Computed values

| Compound | Symmetry | expt. | Functional | ΔE$_{f}$ [eV per atom] |
|---|---|---|---|---|
| K$_{3}$FeP$_{2}$O$_{8}$ | P$\bar{3}$m1, no. 164 | - | r2SCAN+U | -2.40 |
| molybdenum disulfide | P$\bar{6}$m2, no. 187 | MoS2 (P63/mmc): formation enthalpy = -275.31 kJ/mol, or -0.95112 eV/atom (298 K) | r2SCAN+rVV10 | -0.97 |
| WTiTlO$_{5}$F | Ima2, no. 46 | - | r²SCAN | -2.57 |
| GaMoGe | P3$_{2}$12, no. 153 | - | r²SCAN | -0.14 |
| AuTiS2 | P63/mmc | - | r²SCAN | -1.07 |
| tantalum oxytrifluoride | P4$_{2}$/mnm, no. 136 | - | r2SCAN+rVV10 | -3.37 |
| Ti6ZnGa2 | C2/m | - | r²SCAN | -0.29 |
| BiMg$_{2}$O$_{6}$As | Cmcm, no. 63 | - | r²SCAN | -2.08 |
| Sn$_{3}$Ca$_{3}$Sr$_{4}$N$_{2}$ | Cmmm, no. 65 | - | r²SCAN | -0.85 |
| ZnAgSb | C2/m, no. 12 | - | r²SCAN | 0.01 |
| CuPaPO | P4/nmm, no. 129 | - | r²SCAN | -1.95 |
| KLiInCl5 | C2/c | - | r2SCAN+rVV10 | -1.83 |
| InAu$_{2}$Pd$_{6}$ | C2/m, no. 12 | - | r²SCAN | -0.26 |
| TaPu$_{3}$Na$_{3}$S$_{8}$ | R$\bar{3}$m, no. 166 | - | r²SCAN | -1.75 |
| SnCuTl$_{2}$S$_{4}$ | I$\bar{4}$, no. 82 | - | r2SCAN+rVV10 | -0.41 |
| Ce3NdY2N6 | C2/m | - | r²SCAN | -1.76 |
| TaNi4 | I4/m | - | r²SCAN | -0.22 |
| Ir$_{5}$Mg$_{2}$Si$_{3}$ | Cmc2$_{1}$, no. 36 | - | r²SCAN | -0.62 |
| C$_{14}$H$_{17}$NO$_{3}$ | Cc, no. 9 | - | r2SCAN+rVV10 | -0.23 |
| La7Ir4Pd | Cm | - | r²SCAN | -0.74 |
| SrSbO2I | Cmcm | - | r²SCAN | -2.06 |
| IrAg$_{2}$BaBr$_{8}$ | P$\bar{1}$, no. 2 | - | r2SCAN+rVV10 | -0.87 |
| CuCoIrO6 | P31c | - | r2SCAN+U | -0.80 |
| titanium nitride | R3m, no. 160 | TiN (rock-salt (B1), Fm-3m): formation enthalpy = -338 kJ/mol, or -1.75 eV/atom (293 K) | r²SCAN | -1.84 |
| CuPt$_{3}$Ca$_{3}$As$_{4}$ | Pmmm, no. 47 | - | r²SCAN | -0.94 |
| WMnCoIr | Pmmm | - | r²SCAN | -0.10 |
| MnLiCl$_{4}$ | P$\bar{1}$, no. 2 | - | r2SCAN+U+rVV10 | -1.53 |
| C15H6F4INO | P21 | - | r2SCAN+rVV10 | -0.27 |
| Tl2ZnVF6 | Fm-3m | - | r2SCAN+U | -2.48 |
| Ga$_{2}$FeSc | Cmcm, no. 63 | - | r²SCAN | -0.40 |
| Zn$_{2}$NbTi$_{3}$ | P4/mmm, no. 123 | - | r²SCAN | -0.15 |
| Ni12Sn3Ge | P4/mmm | - | r²SCAN | -0.15 |